DFT results

Formula  System  Theory  Lowest Wiberg bond order from Zr to the ligand's carbonyl O  Highest Wiberg bond order from Zr to the ligand's carbonyl O  Lowest Wiberg index between zirconium and a hydroxo ligand  Largest Zr–hydroxide Wiberg bond order  Zr–OH2 Wiberg bond index
uncharged aqueous species [Zr(C₅H₇O₂)(OH)₃(H₂O)]  distorted octahedral, singlet, ligand bound by 2 carbonyl O; ligand, in any protonation state: acetylacetonate  ωB97M-V/SMD//B3LYP-D4 with no outer waters  0.43  0.44  0.83  0.85  0.26